Computed values

| Crystal | Symmetry | Theory | Result | measured |
|---|---|---|---|---|
| PbCd2O4 | Pbam | hybrid DFT (HSE06) | calculated band gap 1.16 eV | PbCd2O4 (amorphous): optical gap 1.8 eV |
| Rb2CuRhBr6 | I4 | r2SCAN+rVV10 | lowest optical vibration 49 cm⁻¹; highest vibration at Γ, with the longitudinal shift 235 cm⁻¹; frequency of Cu in step with its own copies 101 cm⁻¹ | - |
| ordered Mg0.5Cd0.5SiAs2 | Pc | r2SCAN+rVV10 | static permittivity 11.9 | - |
| PdBe2B | P-3m1 | DFT (r2SCAN) | energy of formation 0.01 eV per atom | - |